Computed values

According to DD-r2SCAN, S_Ge–In_Ge in germanium (ground-state structure at each charge state q) has a relaxation volume in charge state 0 of 14.3 Å³, a formation energy sensitivity to equibiaxial tensile strain in the (001) plane for the defect with charge 0, ∂E_form/∂ε of -86 meV/%, a minimum ∂E_form/∂ε over orientations, uniaxial tension along [110] with lateral relaxation, charge state 0 of -65 meV/% and a rate of change of the formation energy with uniaxial-stress tensile strain along [110], q = 0, highest value over orientations of -19 meV/%.
At the DFT (LDA) level, Nd-doped, O-deficient tetragonal ZrO2 (P42/nmc) with Nd on 6.25% of cation sites and compensating vacancies on 1.56% of O sites (lattice-matched to the polar phase's (001) plane under 0% biaxial strain, own minimum-energy orientation, cation disorder from a single Zr30Nd2O63 SQS) (remark: the same calculation in r2SCAN+rVV10 missed its lab check) shows a relative energy with respect to the ferroelectric Pca2_1 film of -3.9 meV per formula unit.
According to DFT-r2SCAN, Zn on Si's site next to interstitial Li in diamond cubic Si (Fd-3m) (charge 0, nearly C3v symmetry, atom: the defect's Li, with 1 Zn and 9 Si as neighbours) (remark: a nearby empty level may soften the modes too much) has an Einstein wavenumber ν̃_E in the stiffest direction with the remaining atoms held fixed of 422 cm⁻¹, an Einstein-oscillator wavenumber ν̃_E for one atom vibrating along its second-stiffest axis in an otherwise rigid lattice of 385 cm⁻¹, a lowest principal Einstein frequency of the atom with the rest of the lattice held fixed of 381 cm⁻¹ and an Einstein wavenumber ν̃_E in the stiffest direction with the remaining atoms held fixed (supercell of 64 sites, one k-point) of 420 cm⁻¹.
At the DFT-r2SCAN level, an O atom (bonded to 3 Ga at 1.88 to 1.90 Å) in gallium zinc oxide (amorphous, 2 Ga per 1 Zn) (defect-free quenched configuration #4) (remark: such values missed their lab check; a learned potential made the glass) shows an electric quadrupole coupling constant C_Q of the O-17 nucleus of 5.99 MHz and an electric-field-gradient (EFG) asymmetry η of 0.09.
At the r2SCAN ΔSCF on r2SCAN+rVV10 geometries level, an O atom (in C4H10AlO3; bonded to 2 O) of the adsorbed product of the step O-AlEt2* + O3 → O-AlEt(CH2CH2-OOOH)* (earlier: AlEt3 monomer binds at O-H and loses Et as C2H6) on α-cristobalite SiO2 (101) with silanol number αOH = 4.9 nm⁻² (single silanols) (at a coverage of 0.61/nm²) (remark: not checked against measurements; the product may have lower forms; less sure, as electrons probably drifted into a level that the hole pulls down) shows an O 1s CLS vs. O bonded to 2 O in gas-phase O3 of -7.32 eV and a screening (final-state) part of the O 1s binding-energy shift vs. O bonded to 2 O in O3(g) of -2.31 eV.
According to rev-vdW-DF2, the reaction HCOOH* → HCO* + OH* on Rh(111) precovered with 2.5 Me-amd per nm² (1.57 nm² cell, Me-amd: N,N'-dimethylacetamidinate) (remark: the barrier may be too high, as the path starts above the reactants' lowest state) has a dTS(C-O), breaking bond of 2.13 Å, a transition-state imaginary-mode wavenumber with immobile slab atoms, sign dropped of 147 cm⁻¹, a net Bader charge of the adsorbate at the transition state of -0.70 e and a zero-point energy correction to the forward activation energy of -0.05 eV.
At the HSE06 ΔSCF on r2SCAN geometries level, F_O–Al_Hf in ordered Hf0.5Zr0.5O2 (Pc) (polar orthorhombic phase, Hf and Zr in alternate (001) planes, charge -2, on the O site with 2 Hf at 2.04 to 2.13 Å and 1 Zr at 2.17 Å, atom: F with 1 Al at 1.92 Å, 1 Hf at 2.37 Å and 1 Zr at 2.63 Å, part of the defect) (remark: such values missed their lab check, which had only other elements) shows a F 1s core-level shift with respect to F_O in the +1 charge state of -1.29 eV.
According to B3LYP-D4/C-PCM, the first transition state in the aqueous cleavage of the Si-N bond of Si(CH3)(NH2)2-NHSiH3 (a cluster model of SiCN) by HO2⁻ (keeping its O-O bond) (3 further explicit waters, etchant at 1 mol/L, associative path; at this point: Si-O forms) has a Si–N distance to the leaving group of 1.745 Å, a magnitude of the imaginary vibrational frequency of 101 cm⁻¹, a d(Si–O) of the forming bond of 2.284 Å and an attack angle relative to the bond to the leaving group of 79 °.